Calculated properties

Compound & Case & Functional & Remark & Result \\
\hline
Si(111)-H surface & reaction GaCl3(g) + H* → GaCl2* + HCl(g) (exchange with a surface group; the two bonds swap partners) at a surface Si atom, 1.15 nm² supercell & transition-state theory on rev-vdW-DF2//r2SCAN+rVV10 & not checked against measurements & log₁₀ of the rate of crossing the barrier from the gas, per free site, in s⁻¹, at p = 1 Torr and T = 400 °C -3.3; log₁₀ of the rate of crossing the barrier from the gas, per free site, in s⁻¹, at p = 1 Torr and T = 600 °C -2.0; log₁₀ of the rate of crossing the barrier from the gas, per free site, in s⁻¹, at p = 1 Torr and T = 800 °C -1.1; log₁₀ of the rate of crossing the barrier from the gas, per free site, in s⁻¹, at p = 1 Torr and T = 1000 °C -0.4; log10(k/s⁻¹) from the adsorbed state at 400 °C 3.9; log10(k/s⁻¹) from the adsorbed state at 600 °C 6.0 \\
α-cristobalite SiO$_{2}$(101) surface with 4.9 single silanols/nm² & etch step (*O)3SiH + H2O(g) → (*O)3Si(OH) + H2(g) (H2O replacing H), cell area 1.63 nm² & transition-state theory on r2SCAN+rVV10 & this method missed its lab check on barriers & base-10 logarithm of the reaction rate in s⁻¹ per unoccupied site, starting from the gaseous reactant at 1 Torr and 250 °C -8.3; base-10 logarithm of the reaction rate in s⁻¹ per unoccupied site, starting from the gaseous reactant at 1 Torr and 600 °C -4.2; log10(k/s⁻¹) for barrier crossing from the adsorbed state at 25 °C -16.3; log10(k/s⁻¹) for barrier crossing from the adsorbed state at 250 °C -4.0; log10(k/s⁻¹) for barrier crossing from the adsorbed state at 600 °C 2.5 \\